formula & case & method & local magnetic moment in the atomic spheres of the F at 6.42 fs [μ_B] & local magnetic moment in the atomic spheres of the F at 13.35 fs [μ_B] & local magnetic moment in the atomic spheres of the F at 19.68 fs [μ_B] & local magnetic moment in the atomic spheres of the F at 27.95 fs [μ_B] & local magnetic moment in the atomic spheres of the F at 35.35 fs [μ_B] \\
\hline
initially bare MgO(100), then modified (O replaced by 2 F: 0.7 per nm²) & recoil ejection of F from the surface, kick along the outward normal to the F atom, which has 2 F-Mg bonds to the surface and is outermost, 1.41 nm² cell at 0 K, one trajectory after a recoil of 7.186 eV & r2SCAN molecular dynamics & 0.00 & 0.00 & 0.00 & 0.00 & 0.00 \\